Formula; System; Method; Remark; Mean static electronic polarizability [Å³]
gaseous PMe; name: methylphosphorus; ωB97M-V without VV10//ωB97X-D3(BJ); not checked against measurements; 6.17